Simulation summary

| Crystal | Symmetry | Case | Functional | Result |
|---|---|---|---|---|
| GdPtP | P-6m2 | face: (0 0 1) | PET-OMat, on slabs that it relaxed and DFT didn't | mean surface energy of the equilibrium shape, from slabs that a learned potential alone relaxed 0.98 J/m²; share of the equilibrium shape on its main form of face, from slabs that a learned potential alone relaxed 96 %; flatness of the equilibrium shape, from slabs that a learned potential alone relaxed 1.19; elongation of the equilibrium shape, from slabs that a learned potential alone relaxed 1; sphericity of the equilibrium shape, from slabs that a learned potential alone relaxed 0.89; share of the equilibrium shape on {001}, from slabs that a learned potential alone relaxed 2 % |
| Zr<sub>2</sub>N<sub>2</sub>Se | P-3m1 | - | PET-OMat, on slabs that it relaxed and DFT didn't | mean surface energy of the equilibrium shape, from slabs that a learned potential alone relaxed 0.84 J/m²; share of the equilibrium shape on its main form of face, from slabs that a learned potential alone relaxed 49 %; flatness of the equilibrium shape, from slabs that a learned potential alone relaxed 1; elongation of the equilibrium shape, from slabs that a learned potential alone relaxed 1.05; sphericity of the equilibrium shape, from slabs that a learned potential alone relaxed 0.87 |
| GdNpO4 | P4/mmm | - | PET-OMat, on slabs that it relaxed and DFT didn't | mean surface energy of the equilibrium shape, from slabs that a learned potential alone relaxed 0.57 J/m²; share of the equilibrium shape on its main form of face, from slabs that a learned potential alone relaxed 100 %; flatness of the equilibrium shape, from slabs that a learned potential alone relaxed 1; elongation of the equilibrium shape, from slabs that a learned potential alone relaxed 1.01; sphericity of the equilibrium shape, from slabs that a learned potential alone relaxed 0.85 |
| Th<sub>2</sub>Rh<sub>2</sub>In | P4/mbm | - | PET-OMat, on slabs that it relaxed and DFT didn't | mean surface energy of the equilibrium shape, from slabs that a learned potential alone relaxed 1.07 J/m²; share of the equilibrium shape on its main form of face, from slabs that a learned potential alone relaxed 41 %; flatness of the equilibrium shape, from slabs that a learned potential alone relaxed 1.04; elongation of the equilibrium shape, from slabs that a learned potential alone relaxed 1; sphericity of the equilibrium shape, from slabs that a learned potential alone relaxed 0.95 |
| LiTiTe<sub>2</sub> | P-3m1 | face: (0 0 1) | PET-OMat, on slabs that it relaxed and DFT didn't | mean surface energy of the equilibrium shape, from slabs that a learned potential alone relaxed 0.30 J/m²; share of the equilibrium shape on its main form of face, from slabs that a learned potential alone relaxed 66 %; flatness of the equilibrium shape, from slabs that a learned potential alone relaxed 1.19; elongation of the equilibrium shape, from slabs that a learned potential alone relaxed 1; sphericity of the equilibrium shape, from slabs that a learned potential alone relaxed 0.91; share of the equilibrium shape on {001}, from slabs that a learned potential alone relaxed 2 % |
| NaTaN2 | R-3m | - | PET-OMat, on slabs that it relaxed and DFT didn't | mean surface energy of the equilibrium shape, from slabs that a learned potential alone relaxed 0.76 J/m²; share of the equilibrium shape on its main form of face, from slabs that a learned potential alone relaxed 92 %; flatness of the equilibrium shape, from slabs that a learned potential alone relaxed 1.04; elongation of the equilibrium shape, from slabs that a learned potential alone relaxed 1; sphericity of the equilibrium shape, from slabs that a learned potential alone relaxed 0.83 |
| Y2Fe2Br | P-6m2 | face: (0 0 1) | PET-OMat, on slabs that it relaxed and DFT didn't | mean surface energy of the equilibrium shape, from slabs that a learned potential alone relaxed 0.43 J/m²; share of the equilibrium shape on its main form of face, from slabs that a learned potential alone relaxed 72 %; flatness of the equilibrium shape, from slabs that a learned potential alone relaxed 5.56; elongation of the equilibrium shape, from slabs that a learned potential alone relaxed 1; sphericity of the equilibrium shape, from slabs that a learned potential alone relaxed 0.60; share of the equilibrium shape on {001}, from slabs that a learned potential alone relaxed 72 % |
| tetragonal NbO(PO<sub>4</sub>) | - | - | PET-OMat, on slabs that it relaxed and DFT didn't | mean surface energy of the equilibrium shape, from slabs that a learned potential alone relaxed 0.48 J/m²; share of the equilibrium shape on its main form of face, from slabs that a learned potential alone relaxed 71 %; flatness of the equilibrium shape, from slabs that a learned potential alone relaxed 4.87; elongation of the equilibrium shape, from slabs that a learned potential alone relaxed 1; sphericity of the equilibrium shape, from slabs that a learned potential alone relaxed 0.60 |